{"formula": "GaAlAsSb", "sg": "Pmm2", "case": "(100) surface, 18.8 Å film", "xc": "WC", "valence band maximum below the vacuum level [eV]": 4.6}
{"formula": "monoclinic ScCuSSe", "sg": "C2/m, #12", "case": "(110) facet, film thickness 10.7 Å", "xc": "DFT (r2SCAN)", "valence band maximum below the vacuum level [eV]": 5.5}
{"formula": "trigonal Li₂ZrF₆", "case": "(11-20) facet, film thickness 10.0 Å", "xc": "r2SCAN+D3(BJ)-ATM", "valence band maximum below the vacuum level [eV]": 8.7}
{"formula": "rhombohedral Mg₃N₂", "sg": "R-3c, #167", "case": "(11-20) facet, film thickness 8.1 Å", "xc": "DFT (LDA)", "valence band maximum below the vacuum level [eV]": 2.7}
{"formula": "rhombohedral CdSnAsSb", "sg": "R3m, #160", "case": "(11-20) facet, film thickness 4.4 Å", "xc": "DFT (r2SCAN)", "valence band maximum below the vacuum level [eV]": 5.2}
{"formula": "MgZn₂O₃", "case": "(10-10) film, roughly 10 Å in thickness, corresponding to a {211} face of the cubic parent", "xc": "DFT (r2SCAN)", "valence band maximum below the vacuum level [eV]": 5.3}
{"formula": "KCrS2", "sg": "P-3m1", "case": "(11-20) surface, 5.4 Å film", "xc": "hybrid DFT (HSE06)", "valence band maximum below the vacuum level [eV]": 4.1}
{"formula": "ZrBrCl", "case": "neutral Br on the Cl site in a sheet, calculated in a cell of 36 atoms", "xc": "HISS", "remark": "doubtful", "valence band maximum below the vacuum level [eV]": 4.4}